Crystal	Case	Method	Remark	C_Q (e²qQ/h) of ⁷¹Ga [MHz]	Asymmetry parameter of the nuclear quadrupole interaction
amorphous InGaZnO4 (cooled at 270 K/ps)	Ga atom (bonded to 4 O; 2.69 Å from the defect) at an O vacancy holding one H (charge -1; as H on metal; the missing O was bonded to 1 In, 1 Ga and 1 Zn; nearest metals Zn at 1.6 Å, In at 2.0 Å, Ga at 2.5 Å, Zn at 3.1 Å and Zn at 3.5 Å)	r²SCAN	such values missed their lab check; a learned potential made the glass; it may ionize in a larger cell; metals trap two of the electrons, and in HSE06 such forms are almost never as stable as charge +1; includes a lasting rearrangement of the glass	-15.8	0.83